According to vdW-DF-cx, hexagonal silver copper sulfide in P63/mmc, no. 194 (at the lattice parameters of NaCuS) (remark: without LO-TO splitting) has an ω_max(Γ) of 248 cm^-1.

At the DFT (PBEsol) level, Mg2BeO3 in Cc shows an electron effective mass m* of 0.37 m_e.

In the lab, GaSb (zincblende, F-43m) shows a formation enthalpy of -43.9 kJ/mol (300 K). At the DFT (PBEsol) level, 2H-gallium antimonide shows an E_f of -0.11 eV atom⁻¹.

According to DFT (r2SCAN), tetragonal CaMnRhP2 in I-4m2, no. 119 (uniaxial strain ∥ [100]: +1%, transverse dimensions constant) has an average nearest-neighbour interatomic distance of 2.447 Å, a shortest bond length from Mn to its first coordination sphere of 2.280 Å and a largest Mn–ligand distance in the first coordination shell of 2.295 Å.